First-principles data

VNi2 contact on SiGe(001) / r2SCAN meta-GGA / interfacial energy γ: 0.21 J/m²
BaAl2Te4(100)/InGaSb2(100) [zincblende (110)] / r2SCAN+rVV10 with HSE06 band edges / VBO (BaAl2Te4 − InGaSb2): -1.71 eV / CBO (BaAl2Te4 − InGaSb2): 0.19 eV
HoTl(100)/palladium(100) interface / r2SCAN+rVV10 / W_sep: 4.75 J/m² / d_min (film–substrate): 2.41 angstrom / contact potential difference Φ(HoTl) − Φ(Pd): -1.64 eV
silver tetrafluoroaurate (112) with a zirconium monosilicide (001) overlayer / r2SCAN+rVV10 with HSE06 band edges (remark: this method failed a lab check: a barrier's change between two metals on one substrate) / n-type Schottky barrier: 0.47 eV / p-type Schottky barrier: 1.83 eV
W3Ru/a-SiO2 stack / r2SCAN meta-GGA (remark: a learned potential made the glass) / metal gate effective work function: 4.246 eV / vacuum work function of the separated metal slab: 4.359 eV
silver indium sulfide (110)/silver aluminum selenide (110) interface, lattice match 2 / r2SCAN+rVV10 / W_sep: 1.17 J/m² / closest approach of atoms across the junction: 2.25 angstrom / interfacial dipole: -0.07 eV
palladium(111)/alumina(0001) (corundum type) interface / r2SCAN+rVV10 (remark: this method failed a lab check: a work of adhesion's change between two substrates) / W_sep: 1.31 J/m² / work of adhesion (capped at twice the metal surface energy): 1.31 J/m² / wetting angle θ: 108 degrees; vs expt.: Pd on Al2O3: work of adhesion 0.477 J/m² (polycrystal, liquid metal)
holmium contact on boron arsenide (001) / r2SCAN with HSE06 band edges (remark: this method failed a lab check: a barrier's change between two contacts on one III–V crystal; this method failed a lab check: a barrier's change between two nitrides or other such compounds on Si or Ge; 4f levels left out) / n-type Schottky barrier: 1.14 eV / p-type Schottky barrier: 0.62 eV
aluminum(111)/O-terminated delafossite-structured PtCoO2(0001) interface / r2SCAN+rVV10 (remark: this method failed its lab check) / W_sep: 4.24 J/m² / work of adhesion (capped at twice the metal surface energy): 2.06 J/m² / wetting angle θ: 0 degrees
Pnma NiSi(111) on F-43m CdSe(100) / r2SCAN+rVV10 / d_min (film–substrate): 2.31 angstrom / interfacial dipole: 0.01 eV
palladium(001)/titanium dioxide (110) (brookite type) interface / r2SCAN+rVV10 with HSE06 band edges / n-type Schottky barrier: 0.71 eV; vs expt.: Pd on TiO2: Schottky barrier for electrons 0.67 eV (initial value in air, before hydrogen exposure)
WSSe on ZrSe2 / HSE06 with r2SCAN's spin-orbit shift / computed Eg(ZrSe2): 1.075 eV / computed Eg(WSSe): 1.904 eV
N segregated on the Si site at the C49-TiSi2(131)/Si(111) contact interface, at a coverage of 1.3 × 10¹⁴ atoms cm⁻² / HSE06 hybrid DFT (remark: another sort of site lies lower; a nearly equal site gives another shift; this method puts another site lower; an idealized interface; the same calculation in r2SCAN failed its lab check) / n-type SBH: 0.95 eV / ΦBp: 0.20 eV
vanadium aluminum carbide (0001)/platinum monogermanide (001) interface / r2SCAN+rVV10 / W_sep: 3.72 J/m² / d_min (film–substrate): 2.39 angstrom / contact potential difference Φ(V2AlC) − Φ(PtGe): 0.14 eV
gallium nitride with an a-Ca0.7Be0.3O overlayer / r2SCAN meta-GGA (remark: a learned potential made the glass) / ρ (insulator): 2.745 g cm⁻³ / electronic dielectric constant of the gate insulator: 3.055
crystalline Ta3WN4/a-ZrO2 stack / r2SCAN with HSE06 band edges (remark: a learned potential made the glass; doubtful) / p-type Schottky barrier: 3.707 eV
F in an interstitial site at the interface between NiSi0.5Ge0.5(10-1) and the Si0.5Ge0.5(111) substrate, at a coverage of 1.88 × 10¹⁴ atoms cm⁻² / r2SCAN meta-GGA (remark: another sort of site lies lower; a lone dopant may differ; an idealized interface; this method failed its lab check) / energy of segregation to the interface from within Si0.5Ge0.5: -1.46 eV / energy of segregation to the interface from within NiSi0.5Ge0.5: -2.56 eV / dopant energy in bulk NiSi0.5Ge0.5 relative to bulk Si0.5Ge0.5: 1.10 eV
gallium arsenate (0001)/chromium(III) chloride (0001) interface / r2SCAN+rVV10 / W_sep: 0.16 J/m² / d_min (film–substrate): 2.74 angstrom
Pb(001) on HfO2(101) (tetragonal zirconia structure) / r2SCAN+rVV10 with HSE06 band edges / n-type Schottky barrier: 2.16 eV
C2/m Pt3Si(10-1) on Im-3m Mo(110) / r2SCAN+rVV10 / W_sep: 4.02 J/m² / d_min (film–substrate): 2.38 angstrom / contact potential difference Φ(Pt3Si) − Φ(Mo): 0.46 eV
P63mc AlN(10-10) on Fm-3m NaI(100) / r2SCAN+rVV10 with HSE06 band edges / VBO (AlN − NaI): -0.01 eV / CBO (AlN − NaI): 1.17 eV
hexagonal cadmium sulfide (10-10)/strontium yttrium oxide (100) / r2SCAN+rVV10 with HSE06 band edges / VBO (CdS − SrY2O4): -0.42 eV / CBO (CdS − SrY2O4): -3.53 eV
Ti2AlC(0001)/cubic germanium telluride (111) interface / r2SCAN+rVV10 (remark: this method failed a lab check: work of separation) / W_sep: 3.14 J/m²
junction between β-(AlxGa1−x)2O3 (x = 0.25) and β-AlGaO3 grown on β-Al0.5Ga1.5O3(001) / a dielectric-dependent hybrid with spin–orbit coupling / CBO (β-AlGaO3 − β-Al0.5Ga1.5O3): 0.512 eV / computed Eg(β-Al0.5Ga1.5O3): 5.547 eV / computed Eg(β-AlGaO3): 6.190 eV